Calculated properties

| Crystal | Symmetry | Functional | Result |
|---|---|---|---|
| LaFe2P2 | I4/mmm | r2SCAN, at 300 K with vibrations | vibrationally corrected r²SCAN volume at room temperature 17.11 Å^3/atom |
| Cs6Hg4Cd | P63mc | r2SCAN+rVV10 | reflectance difference between polarizations at 633 nm 1 points |